With PBEsol, we obtain for a hexagonal La6GaSb2(10-10) slab (P-62m) (14.7 Å thick film) a calculated band gap of 0.00 eV.
Calculations on Mo2AsS2 (P21/m) with HISS yield a calculated band gap of 0.00 eV.
With BEEF-vdW, we obtain for tetragonal Sr8Ca (I4/mmm) a calculated band gap of 0.00 eV.
Calculations on orthorhombic Ba4TeSeH4 (Cmmm) with PBE0 yield a calculated band gap of 3.36 eV.
With HSE06, we obtain for a hexagonal Ca2AgAuAs2(11-20) slab (P-6m2) (4.4 Å thick film) a calculated band gap of 1.08 eV.
Calculations on a tetragonal Ta2NbMo3(110) slab (P4/mmm) (4.5 Å thick film) with HSE06 yield a calculated band gap of 0.00 eV.
Calculations on a film with its surfaces parallel to the (001) planes of Au2Ga5 (~10 Å thick, indexed on the ordered crystal's axes, outermost Au replaced by Ag) with PBEsol yield a calculated band gap of 0.00 eV.
With HSE06, we obtain for the (010) surface of La2Ru2Ga2C (C2/m) (10.6 Å film) a calculated band gap of 0.00 eV.
With HSE12s, we obtain for a monoclinic ScZr2Au6(100) slab (C2/m) (4.3 Å thick film) a calculated band gap of 0.00 eV.
Calculations on hexagonal Ti4GaC2Se (P-6m2) with PBEsol yield a calculated band gap of 0.00 eV.
Calculations on a tetragonal Ti3MoCu2(101) slab (P4/mmm) (11.8 Å thick film) with HSE06 yield a calculated band gap of 0.00 eV.
Calculations on a cubic PoSe3(001) slab (Im-3m) (14.7 Å thick film) with HSE12s yield a calculated band gap of 0.00 eV.
With PBEsol, we obtain for tetragonal RbMoPO5Cl (P4/nmm) a calculated band gap of 0.41 eV.
With r2SCAN, we obtain for a film with its surfaces parallel to the (311) planes of IrSn2 (roughly 8 Å in thickness, outermost Sn sites occupied by Ga) a calculated band gap of 0.00 eV.
With HSE06, we obtain for the (11-20) surface of Nb4ZnSnC2 (P-6m2) (7.9 Å film) a calculated band gap of 0.00 eV.
Calculations on an orthorhombic AgCu2Al(100) slab (Pmmn) (6.4 Å thick film) with HSEsol yield a calculated band gap of 0.00 eV.
Calculations on a tetragonal LaAg2Al2(100) slab (P4/nmm) (13.2 Å thick film) with HSE06 yield a calculated band gap of 0.00 eV.
Calculations on cubic CsKSiF6 (F-43m) with BLYP yield a calculated band gap of 6.75 eV.
Calculations on monoclinic Ru2IrRhCo5Pt (Cm) with TM yield a calculated band gap of 0.00 eV.
Calculations on the (100) surface of Na2SrCoO4 (I-4) (8.5 Å film) with PBEsol yield a calculated band gap of 0.00 eV.
Calculations on rhombohedral K2FeRuO6 (R3m) with LDA yield a calculated band gap of 0.00 eV.
Calculations on the (100) surface of HfTi2Ga2 (P4/mbm) (3.6 Å film) with HISS yield a calculated band gap of 0.00 eV.
With HSE06, we obtain for monoclinic Ga3Al2NP4 (Cm) a calculated band gap of 1.68 eV.
With BEEF-vdW, we obtain for the (110) surface of Au6CuIn2 (P42/mnm) (12.5 Å film) a calculated band gap of 0.00 eV.
Calculations on monoclinic BaTiS4 (C2/c) with HSE12 yield a calculated band gap of 2.52 eV.
Calculations on a tetragonal CaIn2Ga2(100) slab (I4/mmm) (6.8 Å thick film) with HSE06 yield a calculated band gap of 0.00 eV.
With r2SCAN, we obtain for a film with its surfaces parallel to the (100) planes of Ti2Pd2Ag (~15 Å thick, indexed on the ordered crystal's axes, outermost Pd replaced by Au) a calculated band gap of 0.00 eV.
Calculations on CsKHgTe (P4222) with HSE06 yield a calculated band gap of 2.36 eV.
With HSE06, we obtain for a tetragonal BaMgGa3(100) slab (I-4m2) (11.3 Å thick film) a calculated band gap of 0.00 eV.
With HSE06, we obtain for a hexagonal La3Pd2CuAl3(10-10) slab (P-62m) (12.5 Å thick film) a calculated band gap of 0.00 eV.
Calculations on a hexagonal CaCu2Al(10-10) slab (P6_3/mmc) (7.3 Å thick film) with HSE06 yield a calculated band gap of 0.00 eV.
With LDA, we obtain for orthorhombic ZrClBr2 (Cmcm) a calculated band gap of 0.00 eV.